Simulation summary

According to PBEsol, Sc2BiSbS4 [C2] (remark: doubtful: the cell and its end members may not have kept one structure) has a ΔE_mix vs. C2/c ScBiS2 and C2/c ScSbS2 of -0.498 meV/atom.